crystal	case	theory	remark	upper-limit log10 k (k in s⁻¹) at 300 °C with 100 Pa of N2 as bath gas
gas-phase reaction CF3CHCHC(CF3)O → CF3CHCHCO + CF3	-	a collision-limit estimate on r2SCAN-D4//PBE0-D3(BJ) with Lindemann falloff	not checked against measurements	-5.6
gas-phase reaction Si3H8 → SiH3SiH + SiH4	-	a collision-limit estimate on r2SCAN-D4//PBE0-D3(BJ) with Lindemann falloff	not checked against measurements; the program warned about an electronic state	-4.8
gas-phase reaction Zn(N(CH3)2)(C2H5) → Zn(C2H5) + N(CH3)2	-	a collision-limit estimate on ωB97M(2)//PBE0-D3(BJ) with Lindemann falloff	not checked against measurements	-8.2
gas-phase reaction Ru(Me-amd)2(CO)2 → RuH(Me-amd)(CO)2 + CH3NC(CH3)NCH2	Me-amd: N,N'-dimethylacetamidinate	transition-state theory on CCSD(T)//PBE0-D3(BJ) with Lindemann falloff	the same calculation in ωB97M-V missed its lab check on main-group rates; the saddle lies below the separated products; a bond opens before this saddle, over an unknown barrier	1.3
the gas-phase reaction Pt(CH2CHCH2)2 → Pt(CH2CHCH2) + CH2CHCH2	-	a collision-limit estimate on ωB97M(2)//PBE0-D3(BJ) with Lindemann falloff	not checked against measurements	-17.1
gas-phase reaction Rh(hfac)(CO)2 → Rh(CO)2 + hfac	hfac: hexafluoroacetylacetonate	a collision-limit estimate on ωB97M-V//PBE0-D3(BJ) with Lindemann falloff	not checked against measurements	-17.0
gas-phase reaction cyclo[C(CH2CH3)CH2CH2CHCHCH] → cyclo[C(CH2)CH2CH2CHCHCH] + CH3	-	a collision-limit estimate on PBE0-D3(BJ) with Lindemann falloff	not checked against measurements	-6.0
the gas-phase reaction MoOF4 → MoF4 + O	-	a collision-limit estimate on ωB97M(2)//PBE0-D3(BJ) with Lindemann falloff	not checked against measurements	-35.6
the gas-phase reaction AlH(CH3)Br → AlHBr + CH3	-	a collision-limit estimate on ωB97M-V//PBE0-D3(BJ) with Lindemann falloff	not checked against measurements	-14.9
gas-phase reaction SiH3N(CH3)2 → SiH2N(CH3)2 + H	-	a collision-limit estimate on PBE0-D3(BJ) with Lindemann falloff	not checked against measurements	-15.3
gas-phase reaction Al(CH2CHCH2)(C2H5)2 → Al(C2H5)2 + CH2CHCH2	-	a collision-limit estimate on ωB97M(2)//PBE0-D3(BJ) with Lindemann falloff	not checked against measurements	-7.5
gas-phase reaction WO2F → WO2 + F	-	a collision-limit estimate on r2SCAN-D4//PBE0-D3(BJ) with Lindemann falloff	not checked against measurements	-41.8
gas-phase reaction CH2CHCHO → CH2CHCO + H	-	a collision-limit estimate on r2SCAN-D4//PBE0-D3(BJ) with Lindemann falloff	not checked against measurements	-14.1
gas-phase reaction IrCp(CO)2 → IrCp(CO) + CO	-	a collision-limit estimate on ωB97M-V//PBE0-D3(BJ) with Lindemann falloff	not checked against measurements; a ground state's spin is unsure; the products need a change of spin	-6.1
the gas-phase reaction BH2OCH(CH2N(CH3)2)(CH3) → BH2OCH(CH2NCH3)(CH3) + CH3	-	a collision-limit estimate on CCSD(T)//PBE0-D3(BJ) with Lindemann falloff	not checked against measurements	-8.5
gas-phase reaction Co(CH2CHCH2)(CO)3 → Co(CH2CHCH2)(CO)2 + CO	-	a collision-limit estimate on ωB97M-V//PBE0-D3(BJ) with Lindemann falloff	not checked against measurements	6.3
gas-phase reaction Al(C2H5)Br2 → Al(CH2)Br2 + CH3	-	a collision-limit estimate on r2SCAN-D4//PBE0-D3(BJ) with Lindemann falloff	not checked against measurements	-10.1
gas-phase reaction Al(N(CH3)2)2(iPr-amd) → Al(CH3CH(CH3)NC(CH3)NCHCH3)(N(CH3)2)2 + CH3	iPr-amd: N,N'-diisopropylacetamidinate	a collision-limit estimate on ωB97M-V//PBE0-D3(BJ) with Lindemann falloff	not checked against measurements	-10.1
gas-phase reaction AlH2(N(CH3)2) → AlH2 + N(CH3)2	-	a collision-limit estimate on r2SCAN-D4//PBE0-D3(BJ) with Lindemann falloff	not checked against measurements	-14.6
the gas-phase reaction Rh(CH2CHCH2)3 → Rh(CH2CHCH2)2 + CH2CHCH2	-	a collision-limit estimate on ωB97M-V//PBE0-D3(BJ) with Lindemann falloff	not checked against measurements; unsure, as CCSD(T) disagrees	1.0
gas-phase reaction SiBr2 → SiBr + Br	-	a collision-limit estimate on ωB97M(2)//PBE0-D3(BJ) with Lindemann falloff	not checked against measurements	-23.0
gas-phase reaction Si2H6 → SiH3SiH2 + H	-	a collision-limit estimate on ωB97M-V//PBE0-D3(BJ) with Lindemann falloff	not checked against measurements	-16.5
gas-phase reaction Ir(EtCp)(chd) → Ir(EtCp) + chd	chd: 1,3-cyclohexadiene	a collision-limit estimate on r2SCAN-D4//PBE0-D3(BJ) with Lindemann falloff	not checked against measurements; the products need a change of spin	-19.3
the gas-phase reaction Al(MeCp)(CH3)2 → AlH(CH3)2 + cyclo[C(CH2)CHCHCHCH]	-	transition-state theory on CCSD(T)//PBE0-D3(BJ) with Lindemann falloff	the same calculation in ωB97M-V missed its lab check on main-group rates; the saddle lies below the separated products; a bond opens before this saddle, over an unknown barrier	-3.9
the gas-phase reaction SiI3CH2CHCH2 → CH2CHCH2 + SiI3	-	a collision-limit estimate on CCSD(T)//PBE0-D3(BJ) with Lindemann falloff	not checked against measurements; the program warned about an electronic state	-7.7
gas-phase reaction Al(CH3CH(CH2)CH3)2(EtCp) → Al(CH3CH(CH2)CH3)2 + EtCp	-	a collision-limit estimate on r2SCAN-D4//PBE0-D3(BJ) with Lindemann falloff	not checked against measurements	-7.7
the gas-phase reaction CH3C(CH2)NCCH2 → CH3CCH2 + CH2CN	-	a collision-limit estimate on CCSD(T)//PBE0-D3(BJ) with Lindemann falloff	not checked against measurements	-4.9
gas-phase reaction cyclo[C(CH3)CH2CH2CHCHCH] → cyclo[C(CH3)CH2CHCHCHCH] + H	-	a collision-limit estimate on CCSD(T)//PBE0-D3(BJ) with Lindemann falloff	not checked against measurements	-12.3
gas-phase reaction Al(CH3CH(CH2)CH3)2Cl → Al(CH3CH(CH2)CH3)2 + Cl	-	a collision-limit estimate on PBE0-D3(BJ) with Lindemann falloff	not checked against measurements	-29.0
gas-phase reaction Al(N(CH3)2)2F → Al(N(CH3)2)F + N(CH3)2	-	a collision-limit estimate on r2SCAN-D4//PBE0-D3(BJ) with Lindemann falloff	not checked against measurements	-12.0
gas-phase reaction Al(CH3CH(CH3)O)I2 → Al(CH3CHO)I2 + CH3	-	a collision-limit estimate on r2SCAN-D4//PBE0-D3(BJ) with Lindemann falloff	not checked against measurements	-10.4
gas-phase reaction POF3 → PF3 + O	-	a collision-limit estimate on r2SCAN-D4//PBE0-D3(BJ) with Lindemann falloff	not checked against measurements; the products need a change of spin	-33.9